Task: estimate the TPSS result for Au (space group Fm-3m) (at 4 GPa).
Answer: density of states N(E) averaged over approximately EF ± 0.2 eV 0.278 states/eV per atom, Fermi-surface average of vF 13.63 10⁵ m/s, orientationally averaged unscreened plasma frequency 9.007 eV and directionally averaged resistivity–mean free path product 8.380 10⁻¹⁶ Ω m²
When Au (Fm-3m) at ambient pressure is measured, the plasma energy is 9.01 eV (unscreened Drude value).

Task: estimate the GGA-PBEsol result for AgCu₄Al₅ (space group C2/m, No. 12) (uniaxially strained by +1.2% along [010]).
Answer: density of states N(E) averaged over approximately EF ± 0.2 eV 0.210 states/eV per atom

Task: estimate the GGA-PBEsol result for AgCuPdSn (space group Pm) (+2.4% biaxial strain in the (100) plane, other dimensions held).
Answer: density of states N(E) averaged over approximately EF ± 0.2 eV 0.377 states/eV per atom, ΔE vs. the undeformed cell 14.98 meV per atom and mean biaxial stress (tension positive) 6.030 GPa

Q: What does RPBE give for LaFeO₂S (space group P4/mmm, No. 123)?
A: The density of states N(E) averaged over approximately EF ± 0.2 eV is 0.542 states/eV per atom, the spin polarization near EF is -57.05 % and the max. atomic spin moment ms is 2.733 μ_B.

Task: estimate the LDA result for PtNi3Ga4 (space group R3).
Answer: density of states N(E) averaged over approximately EF ± 0.2 eV 0.326 states/eV per atom

Q: What does GGA-PBE give for ordered SrCuSi₀.₅Ge₀.₅ (space group Pmm2, No. 25) (biaxially strained by +2% in the (001) plane)?
A: The density of states N(E) averaged over approximately EF ± 0.2 eV is 0.504 states/eV per atom.

Task: estimate the SCAN result for B2 AuY.
Answer: density of states N(E) averaged over approximately EF ± 0.2 eV 0.498 states/eV per atom and Fermi-surface average of vF 7.347 10⁵ m/s

Task: estimate the GGA-PBE result for AlCu (space group R-3m, No. 166) (biaxially strained by -2% in the (0001) plane).
Answer: density of states N(E) averaged over approximately EF ± 0.2 eV 0.321 states/eV per atom and Fermi-surface average of vF 8.735 10⁵ m/s

Task: estimate the GGA-PBE result for a freestanding sheet of ordered Hf₀.₅Zr₀.₅BiBr.
Answer: density of states N(E) averaged over approximately EF ± 0.2 eV 0.522 states/eV per atom

Q: What does LDA give for Tl₃Mg (space group P6₃/mmc, No. 194) (uniaxially strained by -1.5% along [11-20]) (remark: doubtful)?
A: The density of states N(E) averaged over approximately EF ± 0.2 eV is 0.453 states/eV per atom.

Q: What does GGA-PBE give for ZrWSiN (space group R3m, No. 160)?
A: The density of states N(E) averaged over approximately EF ± 0.2 eV is 0.611 states/eV per atom and the Fermi-surface average of vF is 3.534 10⁵ m/s.

Q: What does WC give for Ga2Al2N3As (space group Pm) (+2% uniaxial strain along [100])?
A: The density of states N(E) averaged over approximately EF ± 0.2 eV is 0.070 states/eV per atom.